DFT results

GeO₄Pt [#109] by LDA => enthalpy of formation -1.47 eV atom⁻¹
HgMgTe₄Zn₂ [#156] by r²SCAN => lattice constant a 4.450 Å, lattice constant c 14.72 Å, mass per unit volume 5.698 g cm⁻³, mean nearest-neighbor separation 2.697 Å
Ge₂LaMnPd [#22] by PBEsol => theoretical energy gap 0.00 eV
Be₂MgP₂ [#164] by PET-OMAD-S (machine-learned potential) (remark: without LO-TO splitting) => highest-frequency Γ mode without LO–TO splitting 538 cm^-1
AgBaSn₃ [#107], on the lattice of BaCuSn3 by PBEsol => lowest zone-center optical phonon frequency (negative if imaginary) 56.09 cm^-1
Si [#12] by ωB97X => theoretical direct band gap 5.832 eV; vs measured: Si (diamond, Fd-3m): smallest direct gap = 3.3 eV (300 K)
Hf3TiC2N2 [P-6m2] by HSE06 => K0 256 GPa
AgGaHg₂S₄ [#121], +1% biaxial strain in the (001) plane by HSE06 => lattice constant a 5.910 Å, lattice constant c 10.98 Å, mass per unit volume 6.124 g cm⁻³, mean nearest-neighbor separation 2.401 Å, minimum first-shell coordination distance d_min of Hg 2.563 Å, longest Hg–X distance (X = first-shell neighbor) 2.563 Å
In4NSb3 [P3m1] by r²SCAN (remark: without LO-TO splitting) => highest-frequency Γ mode without LO–TO splitting 502 cm^-1
Pd₃Pt [#187] by r²SCAN => electronic DOS in a window of about ±0.2 eV centered on the Fermi energy 2.041 states/eV per atom, mean carrier speed at the Fermi energy 2.635 10⁵ m/s, intraband plasma frequency ωp (isotropic average) 6.373 eV, unscreened plasma energy in the basal plane 6.914 eV, free-carrier plasma energy in the c direction 5.122 eV, ⟨ρλ⟩ (orientational average) 4.887 10⁻¹⁶ Ω m²
Cd₄O₃Se [#215] by r²SCAN => maximum phonon frequency at Γ (simulation cell) 418.2 cm^-1, mixing energy relative to CdSe and CdO in the F4̄3m structure 75.96 meV/atom
LiRhSe₂ [#166] by PBEsol => volume per atom 18.0 A^3/atom
ReRu2 [P63/mmc] by LDA => volume per atom 13.4 A^3/atom
GeSe₂ [#92] by HSE06 => theoretical direct band gap 2.465 eV; vs measured: GeSe2 (P21/c): band gap = 2.5 eV (crystalline)
Mg3Zn2S5 [R3m] by r²SCAN => lowest zone-center optical phonon frequency (negative if imaginary) 48.21 cm^-1, average high-frequency dielectric constant 4.380, isotropically averaged refractive index n(λ → ∞) 2.093, birefringence (ne − no) -0.038
Al₅Si₃Sr₂ [#115] by r²SCAN => theoretical energy gap 0.00 eV